## anatase TiO2 (space group I41/amd)
PBE results
total (electronic + ionic) dielectric constant: 59.4
lab value: static permittivity = 31 (anatase, 298 K, at 1 MHz)

## Na2Sb2TeSe3 (space group Pm)
PBEsol results
remark: doubtful
total (electronic + ionic) dielectric constant: 59.1

## Sn3ZrC4 (space group P-43m)
PBEsol results
total (electronic + ionic) dielectric constant: 16.2

## Al3GaN4 (space group Pm)
PBEsol results
total (electronic + ionic) dielectric constant: 9.0

## HgAs2O6 (space group P-31m)
PBEsol results
total (electronic + ionic) dielectric constant: 13.4

## ZnBaC2O6 (space group R-3m)
PBEsol results
total (electronic + ionic) dielectric constant: 11.8

## LuYSe2F2 (space group R-3m), biaxial ε∥ = +0.8%, (0001) plane
PBE results
total (electronic + ionic) dielectric constant: 17.7

## tetragonal HfO2, biaxial ε∥ = -0.8%, (001) plane
PBEsol results
total (electronic + ionic) dielectric constant: 47.3
lab value: unstrained HfO2 (phase not stated): static permittivity = 25 (bulk value)